Simulation summary

hexagonal Co$_{3}$Pd$_{2}$ (P6$_{3}$/mmc), In substitutional on Pd, with 25% indium by HSEsol (remark: doubtful: the cell isn't fully relaxed) → D(E) averaged from about 0.4 eV below to about 0.4 eV above E$_{F}$ 0.329 states/eV per atom, degree of spin polarisation around E$_{F}$ -28.99 %, net spin magnetisation per cell 12.92 μ_B, highest spin moment of any atom 2.276 μ_B
TiSn3S6Te2 (P3m1), neutral Te interstitial, 36-atom cell by r2SCAN+D3(BJ) (remark: doubtful: the cells may differ in a second way, such as a distortion that only some of them made, so their differences needn't come from the stated change) → D(E) averaged from about 0.4 eV below to about 0.4 eV above E$_{F}$ 0.355 states/eV per atom
triclinic MgCoZn$_{11}$ (P$\bar{1}$), neutral Zn-site vacancy (next to 2 Co and 8 Zn), 26-atom simulation cell by r²SCAN → D(E) averaged from about 0.4 eV below to about 0.4 eV above E$_{F}$ 0.329 states/eV per atom
hexagonal AuCu$_{2}$ (P6$_{3}$/mmc), neutral Cu-site vacancy (12-fold site), 36-atom simulation cell by HSE → D(E) averaged from about 0.4 eV below to about 0.4 eV above E$_{F}$ 0.223 states/eV per atom
monoclinic SrAg$_{6}$Zn$_{6}$ (C2/m), neutral Ag-site vacancy (site 1 of 3), 26-atom simulation cell by GAM → D(E) averaged from about 0.4 eV below to about 0.4 eV above E$_{F}$ 0.358 states/eV per atom
Au2Cu3InSn6 (Cm) by r²SCAN → D(E) averaged from about 0.4 eV below to about 0.4 eV above E$_{F}$ 0.339 states/eV per atom
Ca3N (P63/mcm) by GGA-PBEsol → D(E) averaged from about 0.4 eV below to about 0.4 eV above E$_{F}$ 0.551 states/eV per atom
tetragonal Y$_{2}$PdAu$_{3}$Ga$_{4}$ (P$\bar{4}$m2), neutral Ga-site vacancy (site 3 of 3), 30-atom simulation cell by r²SCAN → D(E) averaged from about 0.4 eV below to about 0.4 eV above E$_{F}$ 0.428 states/eV per atom
Ag2Cu3NiSn2 (Pm), neutral Cu-on-Ag antisite (next to 2 Ag, 6 Cu and 4 Sn), 32-atom cell by GGA-PBEsol → D(E) averaged from about 0.4 eV below to about 0.4 eV above E$_{F}$ 0.366 states/eV per atom
tetragonal LaAu$_{4}$Ga$_{3}$ (P4/mmm) by HSE → D(E) averaged from about 0.4 eV below to about 0.4 eV above E$_{F}$ 0.366 states/eV per atom
SrMg6In6 (C2/m), neutral Mg vacancy (site 2 of 2), 26-atom cell by HSE → D(E) averaged from about 0.4 eV below to about 0.4 eV above E$_{F}$ 0.371 states/eV per atom
orthorhombic HfTi$_{2}$N$_{4}$ (Cmcm), neutral He in an interstitial position, 42-atom simulation cell by r²SCAN → D(E) averaged from about 0.4 eV below to about 0.4 eV above E$_{F}$ 0.072 states/eV per atom